Compound	Space group	Case	Functional	Remark	Result
Mg at the Σ5 (310)[001] symmetric tilt grain boundary of Rh (fcc)	-	substituted for Rh, areal solute concentration 4.38 atoms/nm²	r²SCAN + Landauer transport	this method missed its lab check on pure metals' clean boundaries; the solute changed the boundary's structure; may not be converged	solute-induced increase in specific grain boundary resistance 0.023 fΩ m²; resistance–area product (RA) 0.547 fΩ m²; average probability of electron reflection 56.4 %; ballistic Landauer conductance per unit area 1.031 ×10¹⁵ S/m²
diamond cubic Si	Fd-3m	Au on Si's site next to interstitial C, net spin 2 μB at charge +1 and 1 μB at charge 0	DD-r²SCAN + one-dimensional multiphonon theory with HSE06 coupling	the same atoms are lower as another defect; the spin is unsure; the carrier changes its orbital on the way; from an extrapolated curve; such values missed their lab check badly, and real capture can be far faster	direct multiphonon hole capture cross-section at 300 K, charge state 0 4.3e-14 cm²
gaseous ScCl3(CO)	-	name: carbonyltrichloroscandium	G0W0@ωB97X-D3(BJ)//ωB97X-D3(BJ)	not checked against measurements	binding energy of occupied level 1 counted down from the HOMO, degenerate levels counted once 11.5 eV; binding energy of occupied level 2 counted down from the HOMO, degenerate levels counted once 12.0 eV; binding energy of occupied level 3 counted down from the HOMO, degenerate levels counted once 12.6 eV; binding energy of occupied level 4 counted down from the HOMO, degenerate levels counted once 13.1 eV; binding energy of occupied level 5 counted down from the HOMO, degenerate levels counted once 16.9 eV; binding energy of occupied level 6 counted down from the HOMO, degenerate levels counted once 18.7 eV
amorphous Ga2O3	-	Ga atom (bonded to 4 O; 3.26 Å from the defect) at an O vacancy holding two H (charge +2; as one H on metal and a hydroxyl; the missing O was bonded to 3 Ga; nearest metals Ga at 1.7 Å, Ga at 2.1 Å, Ga at 2.9 Å, Ga at 3.3 Å and Ga at 3.4 Å)	DFT (r2SCAN)	not checked against measurements; a learned potential made the glass; without the cell's charged background, about 0.2 eV higher per unit of positive charge; with the core hole its sign may differ	initial-state Ga 1s core-level binding energy shift relative to the Ga average in the defect-free film -0.01 eV; initial-state Ga 1s core-level shift (CLS) from the same atom's binding energy in the pristine structure 0.23 eV
the gas-phase protolysis GaH2(CH3) + H2 → GaH3 + CH4	-	-	r²SCAN-D4//ωB97X-D3(BJ)	-	molar reaction enthalpy Δ_rH at T = 298 K -22.8 kJ/mol
amorphous InZnO_x (In/Zn = 1/1)	-	O atom (bonded to 1 In and 2 Zn; 2.84 Å from the defect) at interstitial H (charge -1; as H on metal; nearest metals Zn at 1.6 Å, In at 2.0 Å, Zn at 2.4 Å, Zn at 2.7 Å and Zn at 3.1 Å)	DFT (r2SCAN)	not checked against measurements; a learned potential made the glass; usually not the lowest form at this charge; includes a lasting rearrangement of the glass; without the cell's charged background, about 0.2 eV higher per unit of positive charge; with the core hole its sign may differ	initial-state O 1s core-level binding energy shift relative to the O average in the defect-free film -0.55 eV; initial-state O 1s core-level shift (CLS) from the same atom's binding energy in the pristine structure -0.18 eV
OH-terminated α-Al2O3(0001) with 15.3 bridging OH nm⁻²	-	band of the bend of OH bonded to two Al (the 2nd highest in wavenumber of 3 such; 2 modes per cell) at the reacting site before the step O-H* + O-HfCl3* → (O)2HfCl2* + HCl (earlier: HfCl4 binds at O-H and loses Cl as HCl), 1.4 nm² surface cell	r²SCAN+rVV10	-	assigned motion's contribution to the vibrational band 80 %
amorphous GaZnO_x (Ga/Zn = 1/5)	-	O atom (bonded to 4 Zn; 3.24 Å from the defect) at an O vacancy (charge 0; the missing O was bonded to 4 Zn; nearest metals Zn at 1.6 Å, Zn at 1.7 Å, Zn at 1.7 Å, Zn at 2.0 Å and Zn at 3.1 Å)	HSE06 on r²SCAN geometries	such values missed their lab check; a learned potential made the glass	C_Q(¹⁷O) 2.27 MHz
α-cristobalite SiO2(101) with 4.9 single silanols per nm²	-	band of the antisymmetric Mo-Cl stretch of Cl bonded to Mo (one mode per cell) at the reacting site before the step O-MoCl4* + N2H4 → O-MoCl3(NHNH2)* + HCl (earlier: MoCl5 binds at O-H and loses Cl as HCl), 1.6 nm² cell	DFT (PBEsol)	such values missed their lab check in r2SCAN+rVV10	harm. freq. 435 1/cm
C diffusion along the coherent interface of Cu(111) with two sheets of h-BN	-	matched at 1:1 surface cells, rotated by 0°, BN strained by 0.7% and 0.7%	RPBE+D4	the same calculation in r2SCAN missed its lab check; an idealized interface	total activation energy for diffusion along [-101] 0.22 eV; total activation energy for diffusion along [1-21] 0.22 eV; activation energy in the easiest direction minus the bulk value -1.01 eV; effective boundary activation energy with segregation, Q_gb + E_seg, minus the bulk activation energy (lowest-Q direction) -1.35 eV
the reaction CH3CCH2* → CH3CCH* + H* on Al-terminated NiAl(100)	-	-	harmonic transition-state theory on optB88-vdW//rev-vdW-DF2	the same calculation in rev-vdW-DF2 missed its lab check on barriers	log10 of the forward rate constant in s⁻¹ at 200 °C 8.8; log10 of the forward rate constant in s⁻¹ at 300 °C 9.5; log10 of the forward rate constant in s⁻¹ at 400 °C 10.0; log10 of the reverse rate constant in s⁻¹ at 300 °C, per site at unit coverages 4.9
one P atom on free-standing monolayer h-BN with a six-atom hole (one ring)	-	where it lands	rev-vdW-DF2 on r²SCAN+rVV10 geometries	-	total spin moment M_s 1 Bohr magnetons
an Al vacancy near the interface of amorphous Al2O3 on amorphous InGaZnO4	-	1.8 Å into the amorphous Al2O3 from interface 1	HISS	one site in one model; the same calculation in HSE06 missed its lab check	E(0/-1) − E_V, with E_V of amorphous InGaZnO4 1.26 eV
amorphous InGaZnO_x (In/Ga/Zn molar ratio 2/3/1)	-	In atom (bonded to 4 O and 1 H; to 4 O without the defect; 2.40 Å from the defect) at an O vacancy holding one H (charge +1; as H on metal; the missing O was bonded to 3 In; nearest metals In at 2.0 Å, In at 2.1 Å, In at 2.4 Å, Ga at 3.1 Å and Zn at 3.3 Å)	LAK on r²SCAN geometries	such values missed their lab check, which had only other elements; a learned potential made the glass	C_Q (e²qQ/h) of ¹¹⁵In 408 MHz
hydroxyl-terminated monoclinic HfO2(-111) with 2.3 terminal and 2.3 bridged OH per nm²	-	band of the bend of OH bonded to two Hf (the 4th highest in wavenumber of 4 such; one mode per cell) at the reacting site after the step O-H* + RuCp2 → O-Ru(C5H5)* + CpH, 1.3 nm² surface cell	r²SCAN+rVV10	not checked against measurements; the product may have lower forms	IR band intensity per simulation cell (electric field along the surface normal) 39 km/mol
first transition state for cleavage of the Si-N bond in the silicon nitride cluster model Si(OH)3-NHSiH3 by aqueous OH⁻	-	no further explicit waters, etchant at 1 mol/L, associative path; at this point: Si-O forms	B3LYP-D4/C-PCM	-	length of the Si–N bond to the leaving group 1.718 Å; magnitude of the unstable-mode frequency 188 1/cm; forming Si–O bond distance 2.445 Å; angle θ between the incipient bond and the bond to the leaving group (LG) 87 deg
transition state 2 in the aqueous-phase scission of the Hf-O bond of HfF3-OHf(OH)3, a cluster model of HfO2, by intact-O-O H2O2	-	3 further explicit waters, etchant at 1 mol/L, a path on which the metal first binds the new group; at this point: H transfer	ωB97M-V/SMD//B3LYP-D4	-	WBI(Hf–O_leaving) 0.46; intrinsic atomic orbital partial charge on the central hafnium atom 1.85 e; partial charge on the leaving oxygen from intrinsic atomic orbital analysis -0.82 e
OH⁻ attack on a WO2(OH)-OWO2OH cluster representing WO3 with W–O bond rupture in aqueous medium	-	extra explicit H2O: 4, etchant: 1 mol/L, reaction type: hydrolysis	ωB97M-V/C-PCM//B3LYP-D4	this method missed its lab check; includes the metal's uptake of water; the metal may hold too few waters; forms with a further bridge, which can be much lower, were left out	ΔG(separated reactants → TS) at 25 °C for W–O rupture -133.7 kJ/mol; ΔG(separated reactants → product complex) at 25 °C -137.0 kJ/mol
regular Si-N bond near the nitrided SiO2/4H-SiC interface on the polar faces	-	0.3 Å into the amorphous SiO2 from interface 1, the Si face, (0001), of 4H-SiC against nitrided SiO2, total charge 0, reaction: Si-N + HF → Si-F + H-N	HISS	one path at one site in one model; an end point may not be fully relaxed; more than one step, with one saddle converged; not checked against measurements	barrier height for the reverse reaction 0.97 eV
4H-SiC (P63mc) doped with zinc to 3.0×10²¹ cm⁻³ (6.25% of the silicon sites)	-	uncharged dopants in a regular array, each on a hexagonal site next to 4 carbon atoms, r2SCAN lattice as before doping, 3m symmetry at the dopant, SOC ignored	LAK on r²SCAN geometries	not checked against measurements; another form is close in energy, and other methods may prefer it; its carriers are neither clearly free nor bound	energy shift of the lowest minority-spin split CBM level relative to the undoped host 0.058 eV; spectral weight of the lowest minority-spin CBM-derived level 23 %; doping-induced shift of the second-lowest level of the split conduction band edge (minority spin) 0.176 eV; minority-spin spectral weight of the second-lowest CBM sublevel 35 %; minority-spin doping-induced shift of the third-lowest split conduction band edge level 0.470 eV; minority-spin weight of the third-lowest level split from the CBM 26 %
Cu(P(CH3)3)(acac) adsorbed on Al-terminated θ-CuAl2(001) precovered with 16.4 H per nm²	-	1.83 nm² cell, acac: acetylacetonate	rev-vdW-DF2	the surface itself rearranges; a bond is so stretched that an adsorbate may be little more than its pieces; the layer rearranges into a higher form than its reference, and a lower one may exist; an adsorbed state may be short-lived; it may split as it lands; may include a further rebuilding of the surface	Cu–P bond distance in the adsorbate 2.25 Å; C–P bond distance in the adsorbate 1.83 Å
VC	#225	tensile loading in the [111] direction, uniaxial stress state	RPBE	not checked against measurements; in r2SCAN an instability sets in before the peak	nominal tensile strain at the stress maximum 35 %
one H2O molecule on an unsupported monolayer of h-BN perforated by an 16-atom pore with the four-ring pyrene geometry and 10 singly H-capped rim atoms	-	physisorption site on the upper side (defect sides inequivalent after relaxation)	HSE06-D3(BJ) on r²SCAN+rVV10 geometries	-	computed Γ-point energy gap E_g in a supercell with 122 sheet atoms 5.51 eV
Al3Nb	#139	P at a vacancy trap on the Nb sublattice, phosphorus with 8 Al in its first coordination shell	DFT (r2SCAN)	-	closest P-Al contact 2.40 Å; P–vacancy distance (vacancy on the nearest ideal Nb site) 0.90 Å